{"compound": "monoclinic hafnium oxide", "system": "Cu_i, charge +2, spin 1/2, about Ci symmetry, nucleus: O with 1 Cu at 1.91 Å and 3 Hf at 2.15 to 2.21 Å, 1.91 Å from the atom with the most spin, mean of 2 alike", "method": "HSE06", "atomic p spin population ρp (PAW sphere) [electrons]": 0.077}
{"compound": "monoclinic gallium oxide", "system": "N_O–H_i center, charge +1, spin 1/2, on the O site with 3 Ga at a mean 1.87 Å, about C1 symmetry, nucleus: O with 3 Ga at 1.84 to 1.94 Å, 2.95 Å from the atom with the most spin", "method": "HSE06", "remark": "this charge is never the stable one", "atomic p spin population ρp (PAW sphere) [electrons]": 0.020}
{"compound": "alpha-quartz silica", "space_group": "P3221", "system": "As_Si–H_i center, charge -1, spin 1/2, about C1 symmetry, nucleus: O with 1 Si at 1.58 Å and 1 As at 1.98 Å, 1.98 Å from the atom with the most spin", "method": "HSE06", "remark": "this charge is never the stable one", "atomic p spin population ρp (PAW sphere) [electrons]": 0.030}
{"compound": "bixbyite In2O3", "space_group": "Ia-3", "system": "N on O's site next to N on O's site, charge +3, spin 1/2, about C1 symmetry, nucleus: N with 1 N at 1.18 Å and 2 In at 2.40 to 2.45 Å, part of the defect and with the most spin", "method": "HSE06", "atomic p spin population ρp (PAW sphere) [electrons]": 0.272}